First-principles data

elementary step CF2C(O)CC(CF3)O* + * → CF3C(O)CC(CF)O* + F* on Cu(111)
functional: rev-vdW-DF2
C-F distance in the transition state (breaking bond): 2.04 Å
magnitude of the transition state's imaginary frequency (rigid slab): 212 cm-1
net Bader charge on the adsorbate in the transition state: -1.61 e
zero-point correction to the forward barrier: -0.07 eV